MnSe4Te2W2 [P3m1] / optB88-vdW (remark: not the ground state) / net spin moment: 0.2 μ_B/atom
Y2Mn2CoNiGe4 [C222] / MVS / net spin moment: 0.9 μ_B/atom
AlInSb4Ti2 [R3m] / r2SCAN / net spin moment: 0.3 μ_B/atom
NbNi2O7P [Cm] / PBEsol+U (remark: not the ground state) / net spin moment: 0.4 μ_B/atom
Cd2Fe3Si [R-3m], +2.4% biaxial strain in the (0001) plane / LDA / net spin moment: 0.9 μ_B/atom
MnS2 [R-3m] / HSE06 / net spin moment: 1.0 μ_B/atom
Ti6CoCuRh4 [I4/mmm] / HISS (remark: doubtful) / net spin moment: 0.5 μ_B/atom
Mn4ScTi [F-43m], -1% (111) biaxial strain / r2SCAN (remark: doubtful) / net spin moment: 0.6 μ_B/atom
τ-AlMn, -2.4% (110) biaxial strain / HSE06 / net spin moment: 1.8 μ_B/atom
NbO4V [Cmm2] / AM05 / net spin moment: 0.3 μ_B/atom
FeGa2Ni5 [I4/mmm] / PBEsol / net spin moment: 0.5 μ_B/atom
KGdTe2 [R-3m], +1.6% uniaxial strain along [0001], other dimensions held / r2SCAN0 / net spin moment: 1.8 μ_B/atom
Ag8Sc2TiZr [I4/mmm] / r2SCAN / net spin moment: 0.1 μ_B/atom
SSeV [P3m1], same cell size and shape as HfSSe / rVV10 / net spin moment: 0.4 μ_B/atom
NiRhY [P-6m2], same cell size and shape as YNiCu / r2SCAN / net spin moment: 0.0 μ_B/atom
Co3Hf2Ir [R-3m] / r2SCAN / net spin moment: 0.7 μ_B/atom
ClOV [C2/m] / r2SCAN+D3(BJ) / net spin moment: 0.7 μ_B/atom
FeZnZr2 [P4/mmm] / HSE06 / net spin moment: 0.2 μ_B/atom
Br6Cs2MnSr [Fm-3m] / HSE06 / net spin moment: 0.5 μ_B/atom
Cu3HfTi2 [P-3m1], same cell size and shape as HfTi2Zn3 / r2SCAN+D3(BJ) / net spin moment: 0.5 μ_B/atom
AlCuFe [P4/nmm] / PBEsol / net spin moment: 0.6 μ_B/atom
Ruddlesden-Popper Sr3Fe2O6 [I4/mmm] / HSE06 (remark: not the ground state) / net spin moment: 0.9 μ_B/atom
AsCo2SiY [Fmm2] / PBEsol+SOC / net spin moment: 0.2 μ_B/atom
GePdSiV [Pmn2_1], same cell size and shape as HfPdGeSi / optB86b-vdW / net spin moment: 0.3 μ_B/atom